Simulation summary

Q: What does hybrid DFT (HSE06) give for Mn3Co2Te6 (R-3)?
A: The theoretical band gap is 0.00 eV.